Computed values

| Compound | Space group | System | experiment | Theory | Remark | Result |
|---|---|---|---|---|---|---|
| hexagonal ordered LaCuGe0.5Sn0.5 | P-6m2 | - | - | PBEsol | - | density of electronic states g(E) within roughly 0.2 eV on either side of the Fermi level 0.406 states/eV per atom; G_VRH 44.50 GPa; VRH-averaged elastic modulus E 112.4 GPa; Drude ħω_p (ab-plane component) 2.685 eV; basal-plane ρλ 34.35 10⁻¹⁶ Ω m²; ν_H 0.262 |
| BaNi2P2 | I4/mmm | at 3 GPa | - | HSE06 | - | density of electronic states g(E) within roughly 0.2 eV on either side of the Fermi level 0.479 states/eV per atom |
| trigonal BaSi2 | - | (0001) plane strained biaxially by +1.5% | - | PBEsol+D3 | - | density of electronic states g(E) within roughly 0.2 eV on either side of the Fermi level 0.411 states/eV per atom; avg. Fermi velocity v_F 5.851 10⁵ m/s; energy relative to the unstrained structure 4.368 meV/atom; avg. in-plane stress (+ = tension) 1.758 GPa |
| MAX-phase V2CGe | - | applied [1-100]–[11-20] shear of +1.12% | - | MS-PBEl | - | density of electronic states g(E) within roughly 0.2 eV on either side of the Fermi level 0.589 states/eV per atom |
| BaAu2P2 | I4/mmm | - | - | WC | - | density of electronic states g(E) within roughly 0.2 eV on either side of the Fermi level 0.226 states/eV per atom |
| tetragonal AlAuPt2 | P4/mmm | keeping the Pt2CuAl lattice | - | optB86b-vdW | - | density of electronic states g(E) within roughly 0.2 eV on either side of the Fermi level 0.209 states/eV per atom |
| tetragonal CuPt5Ag2 | I4/mmm | - | - | HSE06 | doubtful: the k-mesh, or the interpolation on it, may be too coarse | density of electronic states g(E) within roughly 0.2 eV on either side of the Fermi level 0.384 states/eV per atom |
| tetragonal AgAu6 | P4/mmm | - | - | SOGGA | - | density of electronic states g(E) within roughly 0.2 eV on either side of the Fermi level 0.254 states/eV per atom |
| tetragonal InSb | P4/nmm | - | - | LDA (VWN) | - | density of electronic states g(E) within roughly 0.2 eV on either side of the Fermi level 0.293 states/eV per atom |
| tetragonal Zn3InAu2 | P-4m2 | keeping the Au2InAl3 lattice | - | SOGGA | - | density of electronic states g(E) within roughly 0.2 eV on either side of the Fermi level 0.336 states/eV per atom |
| tetragonal TaO | P4/nmm | uniaxial strain ∥ [001]: +1.2% | - | optPBE-vdW | - | density of electronic states g(E) within roughly 0.2 eV on either side of the Fermi level 0.664 states/eV per atom; avg. Fermi velocity v_F 3.872 10⁵ m/s |
| 1T-MnSe2 | P-3m1 | (0001) plane strained biaxially by +1.5% | unstrained MnSe2 (pyrite, Pa-3): ordered moment 5 μB (for Mn) | r2SCAN | - | density of electronic states g(E) within roughly 0.2 eV on either side of the Fermi level 0.278 states/eV per atom; avg. Fermi velocity v_F 4.779 10⁵ m/s; spin polarization ratio near the Fermi energy 77.97 %; maximum atom-resolved spin moment 3.485 μB |
| HfAu2 | I4/mmm | - | - | HSE06 | - | density of electronic states g(E) within roughly 0.2 eV on either side of the Fermi level 0.360 states/eV per atom; avg. Fermi velocity v_F 3.242 10⁵ m/s |
| CaLaNi | I4mm | - | - | BLYP | - | density of electronic states g(E) within roughly 0.2 eV on either side of the Fermi level 1.162 states/eV per atom |
| tetragonal Mo5V3 | P4/mmm | under 16 GPa | - | MS-PBEl | doubtful: the average over energy may be far from the value at the Fermi level itself, and can even change the other way | density of electronic states g(E) within roughly 0.2 eV on either side of the Fermi level 0.513 states/eV per atom |
| tetragonal Al2Nb3 | P4/mbm | - | - | PBEsol | - | density of electronic states g(E) within roughly 0.2 eV on either side of the Fermi level 0.403 states/eV per atom; G_VRH 101.7 GPa; VRH-averaged elastic modulus E 253.4 GPa; c11 283.0 GPa; c12 116.5 GPa; c13 109.9 GPa |